Computed values

Re (P63/mmc), free-standing 1.91 nm thick (10-10) film, 16 atomic layers, both faces Re-terminated and cut 0.80 Å above the next layer, 300 K, current along [1-210], by projection on atomic spheres by r²SCAN → share of the ballistic conductance (layer 7 from the top) 6.0 %, share of the ballistic conductance (layer 8 from the top) 5.6 %
triclinic Ge<sub>4</sub>Se<sub>3</sub>S (P-1), Ir atom occupying a Ge lattice site, ordered alloy, Wyckoff position 2i with 1 S and 2 Se neighbors at an average distance of 2.53 Å by DD-RSH-CAM (remark: a charge may not be stable) → lowest stable charge -3 e
gas-phase dissociation LaCp2(SH)⁻ → LaCp(SH)⁻ + Cp by ωB97M-V//ωB97X-D3(BJ) (remark: not checked against measurements) → dissociation energy at 0 K 4.28 eV
C54-type TiSi<sub>2</sub>(001), clean and reconstructed, after N adsorption at 3.8 nm⁻², lateral cell area of 1.57 nm² by r²SCAN+rVV10 (remark: a rebuilt layer, which a real surface needn't reach) → work function 4.62 eV, change in work function from the unmodified surface 0.11 eV
aqueous-phase hydrolysis of the Ti-O linkage by H<sub>3</sub>O⁺ in the Ti(OH)<sub>3</sub>-OTi(OH)<sub>3</sub> cluster representing TiO<sub>2</sub>, hydrolytic pathway, 1 M etchant, 2 added explicit waters by ωB97M-V/SMD//B3LYP-D4 (remark: this method missed its lab check; includes the metal's uptake of water; the metal may hold too few waters; forms with a further bridge, which can be much lower, were left out) → Gibbs energy of the reactant complex relative to the separated reactants (25 °C) -26.6 kJ/mol, Gibbs energy of the transition state relative to the separated reactants (Ti-O breaks, 25 °C) 5.2 kJ/mol, Gibbs energy of the product complex relative to the separated reactants (25 °C) 2.3 kJ/mol
cubic ruthenium monosilicide (RuSi) (Pm-3m), Zn atom occupying a Si lattice site, chemical potentials bounded by the elemental phases or spontaneous vacancy formation, competing compounds not considered by PBEsol on r²SCAN geometries (remark: not checked against measurements; may not be converged with the cell's size) → solution energy (Ru-rich, Zn from bulk Zn) -0.46 eV, solution energy (Si-rich, Zn from bulk Zn) 0.46 eV
monoclinic HfO<sub>2</sub> of space group P21/c doped with Al (3.12% of cation sites) and Sc (3.12% of cation sites), compensated by vacancies on 1.56% of O sites, fully relaxed, single Hf<sub>30</sub>AlScO<sub>63</sub> SQS by r²SCAN+rVV10 → mean static permittivity (at fixed strain) 17.2, lowest principal static permittivity (at fixed strain) 14.6, middle principal static permittivity (at fixed strain) 18.1, highest principal static permittivity (at fixed strain) 19.0
(-111)-oriented monoclinic ZrO<sub>2</sub> after surface hydroxylation (4.5 × 10¹⁴ OH/cm² in bridging sites), surface O atom (bonded to H and Zr; accepting an H bond from O; 0.3 Å above the adsorbate-free surface's top heavy atom) beside intact adsorbed CO2, adsorbed at an areal density of 0.75/nm² by HSE06 ΔSCF on r²SCAN+rVV10 geometries (remark: its lab check passed, but had no case like this; a bond of the surface opens) → core-level O 1s binding energy (from the vacuum level of the adsorbate-free surface, calibrated to one measured line) 535.49 eV, core-level O 1s binding-energy shift (relative to the substrate's own line) 0.86 eV
zircon (ZrSiO<sub>4</sub>), pair made of a N atom occupying an O lattice site and an O-site vacancy, charge +2, spin 1/2, about Cs symmetry, nucleus: N with 1 Si at 1.77 Å and 2 Zr at 2.23 to 2.28 Å, part of the defect and with the most spin by r²SCAN on HSE06 geometries → quadrupole coupling eQVzz/h of ¹⁴N 5.17 MHz, net spin on the atom (in its Voronoi cell) 0.856 electrons
a single Pd adatom at a B step (with a triangular microfacet) of Pt(111) by transition-state theory on PBEsol (remark: the same calculation in r2SCAN+rVV10 missed its lab check on barriers) → rate per path of hopping along the step's foot (25 °C) 3700 s⁻¹, rate per path of hopping along the step's foot (100 °C) 210000 s⁻¹, rate per path of hopping along the step's foot (250 °C) 2.1e+07 s⁻¹, rate per path of hopping along the step's foot (400 °C) 2.6e+08 s⁻¹
a-InGaZnO<sub>4</sub> at a low density of 5.24 g/cm³, Zn atom (neighbours O at 1.92, 1.92 and 1.96 Å; nearest metal Ga at 2.66 Å; 2.22 Å from the defect) at an O vacancy holding one H (charge 0; as H on metal; the missing O was bonded to 2 In and 2 Zn; nearest metals In at 2.0 Å, Zn at 2.2 Å, Zn at 2.2 Å, In at 2.2 Å and Ga at 2.7 Å) by HSE06 on r²SCAN geometries (remark: a learned potential made the glass; it may ionize in a larger cell; this form is never the stable one in HSE06) → net s spin on the atom (in its PAW sphere) 0.039 electrons, net p spin on the atom (in its PAW sphere) 0.042 electrons, net d spin on the atom (in its PAW sphere) 0.032 electrons
cubic Al<sub>4</sub>Sb<sub>3</sub>As (P-43m), Fe atom occupying an Al lattice site, ordered alloy by r²SCAN+rVV10 with HSE06 band edges (remark: spin-orbit coupling matters here, and is left out; less sure for a partly filled d or f shell; this method missed its lab check) → transition level above valence band (0/-1) 0.82 eV, transition level below conduction band (0/-1) 0.60 eV
(2×1) Ge(100) with one hydrogen atom chemisorbed on each atom of the surface dimers, etch step (*Ge)Ge(OH)3 + HF(g) → *GeH + GeF(OH)3(g) (HF breaking the last Ge-Ge back bond; once the site has reacted with 2 H2O), periodic slab with a lateral area of 1.28 nm² by transition-state theory on RPBE//r²SCAN+rVV10 (remark: r2SCAN+rVV10 missed its lab check on barriers) → log10 of the rate of crossing the barrier in s⁻¹ (from the gas at 1 Torr, per free site, 25 °C) -23.2, log10 of the rate of crossing the barrier in s⁻¹ (from the gas at 1 Torr, per free site, 250 °C) -12.1, log10 of the rate of crossing the barrier in s⁻¹ (from the gas at 1 Torr, per free site, 600 °C) -6.1, log10 of the rate constant of crossing the barrier in s⁻¹ (from the adsorbed state, 25 °C) -16.5, log10 of the rate constant of crossing the barrier in s⁻¹ (from the adsorbed state, 250 °C) -3.9
a-InZnO (In:Zn = 1:2), Zn atom (bonded to 4 O; 3.24 Å from the defect) at an O vacancy (charge +2; the missing O was bonded to 2 In and 2 Zn; nearest metals In at 2.4 Å, Zn at 2.5 Å, Zn at 2.7 Å, In at 2.8 Å and Zn at 2.9 Å) by r²SCAN (remark: such values missed their lab check; a learned potential made the glass; includes a lasting rearrangement of the glass) → quadrupole coupling C_Q of ⁶⁷Zn 26.8 MHz, field-gradient asymmetry η 0.32
aqueous cleavage of the Ge-O bond of GeH(GeH3)2-OH (a cluster model of germanium) by F⁻, with 3 extra explicit water molecules and 1 M etchant, via an associative route by ωB97M-V/SMD//B3LYP-D4 (remark: this method missed its lab check) → Gibbs energy of the intermediate relative to the separated reactants (adduct, 25 °C) 47.0 kJ/mol, Gibbs energy of the second transition state relative to the separated reactants (Ge-O breaks and 2 H transfers, 25 °C) 85.5 kJ/mol, Gibbs energy of the product complex relative to the separated reactants (25 °C) 76.9 kJ/mol
the reaction SiH4* → SiH3* + H* on Si-terminated PtSi(011) (axes b < a < c) precovered with 17.7 Pt per nm², 1.58 nm² cell by harmonic transition-state theory on optB88-vdW//rev-vdW-DF2 (remark: the same calculation in rev-vdW-DF2 missed its lab check on clean surfaces' barriers; the saddle has no imaginary mode on a rigid slab) → log10 of the reaction probability per collision from the gas (300 °C) -0.6